Calculated properties

DFT (r2SCAN) run on Ag₄TiTe₄ (I4̄2m), -3% biaxial strain in the (110) plane finished: energy relative to the unstrained cell = 11.79 meV/atom, mean in-plane stress, positive in tension = -2.219 GPa